Calculated properties

Ag3PS4 in Pmn21 by r²SCAN shifted to the HSE06 gap -> calculated absorption onset energy minus bandgap 0.43 eV, direct optical absorption onset E<sub>onset</sub> at 10 μm⁻¹ 3.56 eV, coefficient of direct absorption for 589 nm light 0.00 per μm, photovoltaic efficiency limit of a 0.5 μm film from direct optical transitions 7.8 %